Computed values

| compound | system | method | remark | per-cell gain in infrared absorption intensity, given as that of one equally tall line [km/mol] |
|---|---|---|---|---|
| (101) surface of α-cristobalite SiO₂ with 4.9 Q³ silanols/nm² | gain peak (mostly the O-H stretch of weakly hydrogen-bonded OH bonded to Si) in the infrared difference spectrum (after less before, reacting groups only, field normal to the surface, 20 cm-1 line width) of the step O-Ru(C5H5)* + HCOOH → O-Ru(O2CH)* + CpH (earlier: RuCp2 binds at O-H and loses Cp as CpH), 1.6 nm² surface cell | r²SCAN+rVV10 | not checked against measurements; the product may have lower forms | 12 |